First-principles data

crystal & space group & case & method & remark & result \\
\hline
adsorbate-free Cu (111) facet & - & surface Cu atom (bonded to 9 Cu, and to O of the adsorbate; 0.1 Å above the adsorbate-free surface's top heavy atom) beside intact adsorbed 2,2,6,6-tetramethyl-3,5-heptanedione (enol), coverage = 0.67/nm2 & r²SCAN+rVV10 & - & minimum Cu–Cu bond length 2.53 Å; longest Cu–Cu bond 2.57 Å; d(Cu–O_ads) 2.34 Å \\
gallium(III) arsenide & F-43m & periodically ordered alloy containing 1 B_Ga per 8 Ga lattice sites, cell formula Ga7BAs8, SG F-43m, charge 0, tensile axis [111], other σ_ij = 0 & r2SCAN & the structure may change to another form before the highest stress & transverse strain ε_[1-10] under an applied tensile strain of 10% -1.2 %; transverse strain ε_[1-10] under an applied tensile strain of 12.5% -1.4 %; transverse strain ε_[1-10] under an applied tensile strain of 13.8% -1.4 %; transverse strain ε_[1-10] under an applied tensile strain of 15% -1.5 %; transverse strain ε_[1-10] under an applied tensile strain of 17.5% -1.5 %; transverse strain ε_[1-10] under an applied tensile strain of 20% -1.5 % \\
sinoite (disilicon dinitride oxide) & - & O on the N site neighboring B substituting for Si, charge +1, spin 1/2, about C1 symmetry, nucleus: O with 1 B at 1.35 Å and 1 Si at 1.66 Å, 2.47 Å from the atom with the most spin & r²SCAN on HSE06 geometries & - & ¹⁷O quadrupolar coupling constant C_Q -5.82 MHz; site spin magnetisation (Voronoi-cell integration) 0.037 electrons \\
zinc-blende SiGe & - & interstitial Zn atom, an ordered alloy, charge +1, spin 1/2, about Td symmetry, nucleus: Si with 4 Ge at 2.41 to 2.47 Å and 1 Zn at 2.50 Å, 2.5 Å from the atom with the most spin, mean of 4 alike & HSE06 & the isotropic part lacks core polarization & ²⁹Si Fermi contact term -56.0 MHz; ²⁹Si dipolar hyperfine coupling T (A∥ = a_iso + 2T) 1.08 MHz \\
ZnO(0001) (wurtzite, hydroxylated, 5.6 bridging OH/nm²) & - & Ta atom (in C8H24N4Ta; bonded to 4 N, and to 2 O of the surface) of the adsorbed product of the step O-H* + Ta(NMe2)5 → O-Ta(NMe2)4* + HNMe2, coverage = 0.92/nm2 & r²SCAN on r²SCAN+rVV10 geometries & the slab has an unscreened polarization field; the product may have lower forms & net Bader charge of the tantalum atom in the ground state 2.72 e; Ta Bader charge (core-hole state, incl. hole charge) 2.48 e; number of electrons gained by the adsorbate on core-hole formation from Bader analysis, which overestimates the charge transfer 0.42 \\
the reaction SiHCl3* → SiCl3* + H* on Si-terminated C54-TiSi2(111) precovered with 4.4 CH3CH(CH3)O per nm² & - & 1.36 nm² cell & harmonic transition-state theory on rev-vdW-DF2 & this method missed its lab check on clean surfaces' barriers; the surface itself rearranges; the layer rearranges into a lower form than its reference; the layer has a lower arrangement that the search missed; the barrier may be too high, as the path starts above the reactants' lowest state; counts from the reactant's rearranged layer; the top may be too high, as its layer is in a higher form than the reactant's; the search may have missed a lower arrangement of the layer; the barrier may be too low, as DFT didn't follow the whole path; may be too fast, as any rise to the separated fragments isn't counted & decadic logarithm of the forward rate coefficient in s⁻¹ at 200 °C -4.0; decadic logarithm of the forward rate coefficient in s⁻¹ at 300 °C -1.0; decadic logarithm of the forward rate coefficient in s⁻¹ at 400 °C 1.0 \\
intermediate in the aqueous cleavage of the Si-N bond of Si(NHSiH3)2(OH)-NHSiH3 (a cluster model of silicon nitride) by acetic acid & - & 3 further explicit waters, etchant at 1 mol/L, associative path; at this point: adduct & ωB97M-V/SMD//B3LYP-D4 & - & bond order (Wiberg) of the Si–N linkage to the departing fragment 0.44; intrinsic atomic orbital partial charge on the central silicon atom 1.73 e; partial charge on the leaving nitrogen from intrinsic atomic orbital analysis -0.94 e \\
amorphous In-Ga-Zn-O (In:Ga:Zn = 2:1:2) & - & O atom (of a hydroxyl; neighbours Zn at 2.03 Å (which has 5 O), Zn at 2.20 Å (4 O), In at 2.28 Å (5 O); H at 0.968 Å; 0.97 Å from the defect) at interstitial H (charge +1; as a hydroxyl; nearest metals Zn at 2.5 Å, Zn at 2.6 Å, In at 2.8 Å, In at 2.8 Å and In at 3.2 Å) & r²SCAN with half a core hole & such values missed their lab check; a learned potential made the glass; includes a lasting rearrangement of the glass & defect-induced shift of the same atom's O K-edge onset 1.31 eV; O K-edge XAS centroid shift vs. the same atom in the defect-free structure 1.04 eV \\